Computed values

amorphous HfO2 with 6.7 OH/nm², inhibitor layer of CF3COOH (bound by CF3COOH + OH* → C2O2F3* + H2O), 1.19 nm² cell, 0.8 molecules per nm² | r2SCAN+rVV10 (remark: one patch of a glass that a learned potential made) | highest occupied level of the slab (relative to vacuum) -5.92 eV | lowest unoccupied level of the slab (relative to vacuum) -2.13 eV
F/α-cristobalite SiO2(101) at a coverage of 4.9 nm⁻², etch step (*O)SiF3 + HCl(g) → *OH + SiClF3(g) (HCl breaking the last Si-O back bond; once the site has reacted with 2 HF), 1.63 nm² cell | r2SCAN+rVV10 | highest occupied level of the slab (before the step, relative to vacuum) -9.17 eV | lowest unoccupied level of the slab (before the step, relative to vacuum) -2.26 eV | change in the cell's outward dipole (at the transition state, from the surface before the step) -0.65 e Å
Cl-terminated Si(001)-2×1 (except at the reaction site), reaction H2O(g) → OH* + H* (dissociative adsorption) at the two atoms of one dimer (bare Si and bare Si), 2.36 nm² cell | r2SCAN+rVV10 (remark: its k-points omit Γ, so the gap may be too wide) | highest occupied level of the slab (before the step, relative to vacuum) -6.06 eV | lowest unoccupied level of the slab (before the step, relative to vacuum) -4.90 eV
fluorinated β-Ga2O3(010), with 2.9 terminal F and 8.7 bridging F per nm², etch step HCl(g) → Cl (on 1 Ga) + H (on 1 F) (HCl splitting its H-Cl bond, starting over Ga and O), 1.37 nm² cell | r2SCAN+rVV10 (remark: the surface is metastable, as it has a lower form) | highest occupied level of the slab (before the step, relative to vacuum) -8.95 eV | lowest unoccupied level of the slab (before the step, relative to vacuum) -5.68 eV
NH2/NH-terminated a-Si3N4 (4.3 NH2 nm⁻², 4.3 NH nm⁻²), etch step (*N)2SiF2 + HF(g) + NH3(g) → (*N)SiF3 + *NH + NH3(g) (HF breaking the Si-N back bond, with NH3 as the proton's relay; once the site has reacted with 1 HF), at the Si that starts bonded to F at 1.59, F at 1.61, N at 1.73 and N at 1.75 Å, whose 1.75 Å bond breaks, 1.16 nm² cell | r2SCAN+rVV10 (remark: its edge-sharing tetrahedra may be unusually reactive; one patch of a glass that a learned potential made; one site of one small amorphous model; the surface is metastable, as it has a lower form) | highest occupied level of the slab (after the step, with any gaseous product gone, relative to vacuum) -5.15 eV | lowest unoccupied level of the slab (after the step, with any gaseous product gone, relative to vacuum) -1.07 eV | change in the cell's outward dipole (after the step, with any gaseous product gone, from the surface before the step) -0.13 e Å
(001)-oriented silicon with a chemisorbed hydrogen adlayer (2×1 reconstruction), neutral Pb atom on Si's site, 2.36 nm² cell | r2SCAN+rVV10 (remark: its k-points omit Γ, so the gap may be too wide) | highest occupied level of the slab (with Pb in the sixth atomic layer, relative to vacuum) -5.00 eV | lowest unoccupied level of the slab (with Pb in the sixth atomic layer, relative to vacuum) -3.66 eV | highest occupied level of the slab (with Pb in the ninth atomic layer, relative to vacuum) -5.00 eV | lowest unoccupied level of the slab (with Pb in the ninth atomic layer, relative to vacuum) -3.66 eV
pristine α-Al2O3(0001), etch step *Al + *OH + HBr(g) → *Al-Br + H2O(g) (HBr turning OH into H2O; once the site has reacted with 1 HBr), 1.37 nm² cell | r2SCAN+rVV10 | highest occupied level of the slab (after the step, with any gaseous product gone, relative to vacuum) -6.89 eV | lowest unoccupied level of the slab (after the step, with any gaseous product gone, relative to vacuum) -2.69 eV | change in the cell's outward dipole (after the step, with any gaseous product gone, from the surface before the step) -0.47 e Å
surface-fluorinated bixbyite-type In2O3(111) with 3.4 F atoms/nm² in bridging positions, etch step HCl(g) → Cl (on 3 In) + H (on 1 O) (HCl splitting its H-Cl bond, starting over In and O), 1.78 nm² cell | r2SCAN+rVV10 | highest occupied level of the slab (before the step, relative to vacuum) -7.26 eV | lowest unoccupied level of the slab (before the step, relative to vacuum) -5.52 eV | change in the cell's outward dipole (with the products adsorbed, from the surface before the step) 0.03 e Å
Ge(100)-p(2×2) + 3.1 HF/nm², adsorbed on the bare buckled-dimer surface, 1.28 nm² cell | r2SCAN+rVV10 (remark: this method missed its lab check on level shifts) | highest occupied level of the slab (relative to vacuum) -6.07 eV | lowest unoccupied level of the slab (relative to vacuum) -4.67 eV